First-principles data

Task: estimate the DFT-HSE06 result for TaSiTe [P4/nmm].
Answer: theoretical band-gap energy 0.00 eV

Q: What does r²SCAN+rVV10 give for Ba3Pt4Sb4 [Immm]?
A: The 5p orbital population per Sb atom (occupied states) is 3.8 and the barycentre of the filled part of the Sb 5p band referenced to the Fermi energy is -3.20 eV.

Task: estimate the DFT-r2SCAN result for Zr2ZnAl [Cmmm].
Answer: first-neighbor distance r(Zr–Al) 2.95 angstrom and first-neighbor distance r(Zr–Zn) 2.95 angstrom

Q: What does DFT-r2SCAN give for SrCaCuGeSi2 [Fmmm]?
A: The cell volume per atom is 21.9 A^3/atom.

Q: What does DFT-r2SCAN give for BaMg9Ga3 [C2/m]?
A: The elastic modulus c11 is 74.3 GPa, the elastic modulus c12 is 23.6 GPa, the elastic modulus c13 is 23.0 GPa, the elastic modulus c22 is 77.6 GPa, the elastic modulus c23 is 22.9 GPa and the elastic modulus c33 is 82.4 GPa.

Q: What does DFT-HSE06 give for AgTeO3 [P2_1/m]?
A: The theoretical E_g^dir is 2.88 eV, the theoretical band-gap energy (incl. SOC) is 2.67 eV and the theoretical minimum direct band gap with spin-orbit coupling is 2.85 eV.

Task: estimate the DFT-r2SCAN result for Zr3Zn2Al3 [Cmcm].
Answer: average atomic basin volume of zirconium from Bader analysis 16.9 Å^3, average atomic basin volume of zinc from Bader analysis 22.6 Å^3 and average atomic basin volume of aluminum from Bader analysis 16.3 Å^3

Task: estimate the DFT-r2SCAN result for LiAg2VO4 [I-4].
Answer: hole effective mass m_h* in the (001) plane 2.8 m_0 and c-axis hole mass m_h,c 11 m_0